First-principles data

A free-standing 2D crystal of Sn4GeSe10 [#12] (1 ML) was studied in DFT (LDA), where its energy of formation equals -0.22 eV/atom.
The (001) surface of CaMg4Au2 [P42/mnm] (4.4 Å film) was studied in vdW-DF-cx, where its density of states within about 0.2 eV of the Fermi level equals 0.392 states/eV per atom.